compound	symmetry	system	theory	remark	surface energy σ [J m-2]
MgGeO3	#12	(100)-oriented surface, 5.3 Å thin film	PBEsol	-	0.89
Ga2Li2Se3S	#8	(010)-oriented surface, 9.8 Å thin film	PBE+D3	doubtful: it includes the strain energy of another functional's geometry	0.37
SnZnO3	#12	(001)-oriented surface, 6.0 Å thin film	rigid-ion Morse (force field)	-	1.07
CuO	#131	(101)-oriented surface, 10.1 Å thin film	PBEsol	-	0.75
AlCaAs	#156	(11-20)-oriented surface, 7.9 Å thin film	LDA	doubtful: it includes the strain energy of another functional's geometry	0.83
MgCd2Se3	#119	(100)-oriented surface, 10.7 Å thin film	PET-OMat-S+D3(BJ) (machine-learned potential)	-	0.52
VNbP2	#44	(010)-oriented surface, 4.9 Å thin film	PBE	-	2.65
MoB-type WB	-	(110)-oriented surface, 6.7 Å thin film	PET-OMat-S (machine-learned potential)	-	2.30
Sc3In2N5	I4/mmm	(110) surface, 4.5 Å film	PBEsol	-	1.08
β-Nb2N	-	(10-10)-oriented surface, 18.2 Å thin film	r2SCAN	doubtful: it includes the strain energy of another functional's geometry	2.86
GaInNAs	#156	(11-20)-oriented surface, 7.5 Å thin film	PBEsol	-	0.53
rock-salt AlN	-	(001)-oriented surface, 8.1 Å thin film	revPBE	doubtful: it includes the strain energy of another functional's geometry	1.08
epsilon-FeSi-type NiSi	-	(001)-oriented surface, 6.7 Å thin film	LDA	-	1.21
ZrHfN2	#187	(11-20)-oriented surface, 7.9 Å thin film	PBE	-	2.45
InGaTe2	R-3m	(11-20) surface, 8.4 Å film	PBEsol	-	0.31
HgCdSTe	#156	(11-20)-oriented surface, 4.4 Å thin film	SevenNet-l3i5 (machine-learned potential)	-	0.06